First-principles data

CrFe4Ir4 (I4/mmm)
functional: mBEEF
magnetic moment per atom: 1.59 μB per atom